(110) BaIn4O7 surface (No. 63) by DFT (r2SCAN) -> specific surface energy 1.0 J/m^2
(11-28) C2HfW surface (No. 194) by DFT (r2SCAN) -> specific surface energy 3.0 J/m^2
(201) LaNiSi surface (No. 198), no spin by DFT (r2SCAN) -> specific surface energy 1.2 J/m^2
YZnAsS (R3m), (11-20) surface by r²SCAN+rVV10 -> specific surface energy 0.9 J/m^2
(001) Nb38O40Ta surface (No. 1) by DFT (r2SCAN) -> specific surface energy 2.0 J/m^2
NaBi3O8 (Cmmm), (130) surface by r²SCAN+rVV10 -> specific surface energy 0.9 J/m^2
Ni8Al2Si (P4/mmm), (001) surface by DFT (r2SCAN) -> specific surface energy 2.3 J/m^2
(11-20) CuGa3O5 surface (No. 187) by r²SCAN+U+rVV10 -> specific surface energy 1.4 J/m^2
(01-11) AgAsBa2Li2Te2 surface (No. 156) by r²SCAN+rVV10 -> specific surface energy 0.5 J/m^2
(001) HfSeSi surface (No. 129) by DFT (r2SCAN) -> specific surface energy 0.1 J/m^2
(01-15) H3N2Y3 surface (No. 166) by DFT (r2SCAN) -> specific surface energy 1.0 J/m^2
(114) Al5Ru8Ta3 surface (No. 123) by DFT (r2SCAN) -> specific surface energy 2.7 J/m^2
(221) Cd3GeTe4 surface (No. 215) by DFT (r2SCAN) (remark: may be polar) -> specific surface energy 0.3 J/m^2
(211) HfO2 surface (No. 61) by DFT (r2SCAN) -> specific surface energy 1.3 J/m^2
(-111) Cd8Mg8NP31Sn16 surface (No. 1) by DFT (r2SCAN) (remark: may be polar) -> specific surface energy 0.8 J/m^2
LaCu4Al (Cmmm), (010) surface by DFT (r2SCAN) -> specific surface energy 1.3 J/m^2
(112) La4Ru surface (No. 141) by DFT (r2SCAN) -> specific surface energy 0.7 J/m^2
LiTl2In3F12 (P21/c), (001) surface by r²SCAN+rVV10 -> specific surface energy 0.5 J/m^2
(111) GaGeHf2 surface (No. 51) by DFT (r2SCAN) -> specific surface energy 1.5 J/m^2
Cu2CdSiS4 (P21/m), (100) surface by r²SCAN+rVV10 -> specific surface energy 0.3 J/m^2
(21-3) Hf2Ir2Rh5Sb7Ta4 surface (No. 1) by DFT (r2SCAN) (remark: may be polar) -> specific surface energy 1.8 J/m^2
(211) Hf2Nd2O7 pyrochlore surface by DFT (r2SCAN) -> specific surface energy 2.0 J/m^2
(111) BiCu2S4Sb surface (No. 8) by r²SCAN+D4 -> specific surface energy 0.4 J/m^2
(112) AsCo2GaTa2 surface (No. 122), no spin by DFT (r2SCAN) (remark: may be polar) -> specific surface energy 2.4 J/m^2